Computed values

| formula | symmetry | case | theory | remark | E_vac − E_VBM [eV] | experiment |
|---|---|---|---|---|---|---|
| Ga3Al2As3Sb2 | Cm | (010) surface, 4.1 Å film | HISS+SOC | - | 5.79 | - |
| (1 0 0)-oriented orthorhombic RbAgO2 surface | No. 63 | 7.0 Å thin film | HSE06 hybrid DFT | - | 4.95 | - |
| (1 1 0)-oriented monoclinic VNbO4 surface | No. 12 | 7.3 Å thin film | HSE06 hybrid DFT | - | 6.24 | - |
| (0 1 0)-oriented orthorhombic NaLiTe surface | No. 62 | 4.6 Å thin film | HSE06 hybrid DFT | - | 4.76 | - |
| (1 0 0)-oriented orthorhombic SnSi4C2Ge3 surface | No. 44 | 7.0 Å thin film | GGA-PBEsol | - | 4.70 | - |
| In2GaAlTe4 | I-42m | (100) surface, 12.4 Å film | GGA-PBEsol | - | 4.85 | - |
| (10-10)-oriented rhombohedral MgPb3S2Se2 surface | No. 166 | 3.6 Å thin film | r2SCAN meta-GGA | - | 4.60 | - |
| SrPtO3 | Cmcm | (110) surface, 12.2 Å film | r2SCAN meta-GGA | - | 4.57 | - |
| Sr2CaI6 | - | Se substituting for I (next to 2 Ca and 1 Sr) in a sheet, 1 in 18 | r2SCAN+rVV10 | - | 6.63 | - |
| (0 1 0)-oriented wurtzite-stannite Cu2CdGeSe4 surface | - | 13.7 Å thin film | HSE06 hybrid DFT | - | 5.51 | - |
| (0 1 0)-oriented monoclinic LaCu2F6 surface | No. 12 | 6.1 Å thin film | HISS | - | 5.40 | - |
| (11-20)-oriented rhombohedral InGa2AlO6 surface | No. 148 | 10.3 Å thin film | PBEsol+D3 | - | 7.35 | - |
| monoclinic SnPO3F | No. 14 | 2D slab, thickness 1 layer | TASK | - | 6.98 | - |
| (0 1 0)-oriented monoclinic Rb2In2As2O surface | No. 12 | 6.4 Å thin film | GGA-PBEsol | - | 4.03 | - |
| (11-20)-oriented trigonal MgHgBeS3 surface | No. 156 | 5.8 Å thin film | GGA-PBEsol | - | 5.85 | - |
| trigonal InSbSe3 | No. 156 | 2D slab, N = 2 layers | r2SCAN+D3(BJ) | doubtful | 4.94 | - |
| CdZn2STe2 | P3m1 | (11-20) surface, 4.2 Å film | r2SCAN+SOC | - | 5.76 | - |
| monoclinic AsSe2 | No. 12 | 2D slab, N = 5 layers | DFT-LDA | - | 5.03 | - |
| (0 0 1)-oriented monoclinic ScCuSe2 surface | No. 12 | 11.7 Å thin film | BEEF-vdW | - | 4.99 | - |
| (1 1 0)-oriented orthorhombic Tl2Cu2SnSe4 surface | No. 42 | 8.0 Å thin film | HISS | - | 6.23 | - |
| W2MoS4Te2 | - | neutral Mo-on-Te antisite (next to 1 Mo and 2 W) in a sheet, 27-atom cell | SCAN | doubtful | 4.21 | - |
| (0 1 0)-oriented monoclinic Tl5F3Br2 surface | No. 12 | 4.3 Å thin film | r2SCAN meta-GGA | - | 5.61 | - |
| (0 1 0)-oriented monoclinic InAl4As2Sb3 surface | No. 8 | 4.3 Å thin film | r2SCAN meta-GGA | - | 5.45 | - |
| (1 0 0)-oriented tetragonal Sr2TiO3F2 surface | No. 129 | 5.6 Å thin film | r2SCAN meta-GGA | - | 5.65 | - |
| (1 0 1)-oriented tetragonal CsHS surface | No. 87 | 18.0 Å thin film | r2SCAN meta-GGA | - | 4.62 | - |
| monoclinic BiSeI | No. 11 | 2D slab, thickness 1 layer | DFT-LDA | - | 6.25 | BiSeI (Pnma): ionisation energy = 6.3 eV (approximate; BiOI contamination observed on sample surface) |
| (1 1 1)-oriented cubic Li2PtH6 surface | No. 225 | 11.4 Å thin film | HISS | - | 7.27 | - |
| Ca2AsH | P4/nmm | (100) surface, 8.7 Å film | SCAN+rVV10 | - | 3.13 | - |
| (0 1 0)-oriented monoclinic Ga2Al2PSb3 surface | No. 8 | 8.4 Å thin film | HSE06 hybrid DFT | - | 5.26 | - |
| (0 0 1)-oriented orthorhombic Ca3TaN3 surface | No. 63 | 10.2 Å thin film | BLYP | - | 2.15 | - |
| (1 0 1)-oriented tetragonal Sr3Al2O6 surface | No. 139 | 7.4 Å thin film | r2SCAN meta-GGA | - | 4.74 | - |
| BaCuBSe3 | C2/m | (001) surface, 14.1 Å film | HISS+SOC | - | 5.22 | - |